compound  space group  system  experimental value  functional  remark  result
orthorhombic Ta<sub>2</sub>Ga<sub>3</sub>As (tantalum gallium arsenide)  Amm2, no. 38  (100) surface  -  r²SCAN  -  E<sub>vac</sub> − E<sub>F</sub> 4.2 eV
CuZnSc2AlO6  P2/m  -  -  r²SCAN  -  K<sub>0</sub> 173 GPa
RbY3In2Se6  P-1  -  -  r²SCAN+rVV10  -  G-modulus 20 GPa; Young's modulus (Y) 47 GPa
tetragonal LuOF  P4/nmm, no. 129  -  -  r²SCAN  -  K<sub>0</sub> 149 GPa
tetragonal Bi<sub>4</sub>Cu<sub>8</sub>O<sub>4</sub>S<sub>7</sub>  I4/mmm, no. 139  -  -  r²SCAN+rVV10  -  cell volume per atom 16 Å^3/atom
rhombohedral La<sub>2</sub>GeS  R-3m, no. 166  (10-17) surface  -  r²SCAN+rVV10  -  E<sub>vac</sub> − E<sub>F</sub> 3.5 eV
TiPt5Si  P4/mmm  neutral Pt vacancy, Pt-rich  -  GGA-PBEsol  -  defect formation energy 1.8 eV
orthorhombic AcSnGe (actinium tin germanide)  Cmmm, no. 65  (111) surface  -  r²SCAN  -  surface energy γ 0.7 J/m2
rhombohedral HfTaC<sub>2</sub> (hafnium tantalum carbide)  R-3m, no. 166  -  -  a learned potential, on slabs that it relaxed and DFT didn't  -  average surface energy of the equilibrium crystal shape from slabs relaxed with a machine-learned potential rather than DFT 2.10 J/m2; area fraction of the dominant facet family in the Wulff shape (MLIP-relaxed slabs, no DFT relaxation) 100 %; equilibrium morphology flatness from MLFF-optimised slabs without DFT re-optimisation 1; Wulff shape elongation (MLIP-relaxed slabs, no DFT relaxation) 1; sphericity Ψ of the Wulff construction from slabs optimized with a machine-learned interatomic potential and not with DFT 0.81
Cu2NiSiS4  Fmm2  -  -  HSE  -  calculated energy band gap 1.4 eV
Cd4(BH4)Br7  P3m1  -  -  r²SCAN+rVV10  -  calculated density 4.89 g cm⁻³; cohesive energy 2.64 eV per atom
Hf2TiOs2Pd2  I4/mmm  -  -  GGA-PBEsol  -  total magnetic moment per atom 0.0 μ_B/atom
orthorhombic Y-Pd compound Y<sub>2</sub>Pd  Pnma, no. 62  (010) surface  -  GGA-PBEsol  -  E<sub>vac</sub> − E<sub>F</sub> 3.2 eV
cubic Sc-Co-Pt-Ga compound ScCoPtGa  F-43m, no. 216  -  -  r²SCAN  -  total magnetic moment per atom 0.0 μ_B/atom
monoclinic NiRu<sub>3</sub>Sb<sub>8</sub> (nickel ruthenium antimonide)  P2/m, no. 10  -  -  r²SCAN  the magnetic order is undecided  maximum local magnetic moment 0.26 μ_B; magnetization 0.03 T; absolute value of the spin polarization at E<sub>F</sub> 44 %
monoclinic Rb<sub>3</sub>BiO (rubidium bismuth oxide)  Cm, no. 8  (33-1) surface  -  r²SCAN+rVV10  may be polar  surface energy γ 0.3 J/m2
In2Te5  I4/m  -  In2Te5 (phase not stated): formation enthalpy = -175.3 kJ/mol (298.15 K)  r²SCAN+rVV10  -  heat of formation -0.3 eV per atom
rhombohedral TlNdSe<sub>2</sub> (thallium neodymium selenide)  R-3m, no. 166  -  -  HSE06+D3  -  cell volume per atom 29 Å^3/atom
hexagonal Re<sub>2</sub>N (rhenium nitride)  P6<sub>3</sub>/mmc, no. 194  non-spin-polarized  -  r²SCAN  -  cell volume per atom 11 Å^3/atom
orthorhombic AuAlTe<sub>2</sub> (gold aluminum telluride)  Ibam, no. 72  H interstitial defect  -  r²SCAN+rVV10  in a cell of 8 atoms, may include the filling of a band  binding energy for single-H insertion -0.61 eV
B-Ta<sub>2</sub>O<sub>5</sub>  C2/c, no. 15  -  -  r²SCAN  -  K<sub>0</sub> 139 GPa
tetragonal MgRuN<sub>2</sub> (magnesium ruthenium nitride)  I-42d, no. 122  -  -  HSE  -  total magnetic moment per atom 0.0 μ_B/atom
monoclinic Sr<sub>2</sub>Ir<sub>3</sub>O<sub>8</sub> (strontium iridium oxide)  C2/m, no. 12  -  -  r²SCAN+rVV10  -  calculated density 8.12 g cm⁻³; E<sub>hull</sub> (compound itself excluded from the hull) 56 meV atom⁻¹; cohesive energy 5.44 eV per atom
PdAu6Cd  I4/mmm  -  -  r²SCAN  -  G-modulus 21 GPa; Young's modulus (Y) 60 GPa
triclinic LiGeSeS  P1, no. 1  -  -  r²SCAN+D4  -  G-modulus 12 GPa; Young's modulus (Y) 31 GPa
NdAgOS  P4/nmm  -  -  r²SCAN  -  K<sub>0</sub> 83 GPa
orthorhombic TaVO<sub>5</sub> (tantalum vanadium oxide)  Pnma, no. 62  -  -  HSE  -  calculated energy band gap 3.6 eV
triclinic Ti<sub>4</sub>SnO<sub>10</sub> (titanium tin oxide)  P-1, no. 2  -  -  the study of doping limits (r²SCAN, against HSE06's band edges)  -  E<sub>CBM</sub> − E<sub>pin</sub> for n-type doping 0.17 eV; VBM-referenced Fermi energy at the hole-doping limit 1.54 eV
rhombohedral NdYB<sub>2</sub>N<sub>4</sub>  R32, no. 155  -  -  TASK  4f levels left out  calculated TASK lowest direct band gap minus fundamental band gap 0.13 eV
trigonal Au<sub>3</sub>Ti<sub>6</sub>N<sub>4</sub> (gold titanium nitride)  P3m1, no. 156  (0001) surface  -  r²SCAN  -  molecular H<sub>2</sub>O adsorption energy (DFT, r2SCAN) -0.26 eV
cubic Pd<sub>4</sub>In<sub>3</sub>Sb<sub>5</sub> (palladium indium antimonide)  P-43m, no. 215  -  -  r²SCAN  -  K<sub>0</sub> 91 GPa
PbO  Cmcm  -  PbO (litharge (α, tetragonal), P4/nmm): band gap = 1.9 eV  HSE  -  calculated energy band gap 2.8 eV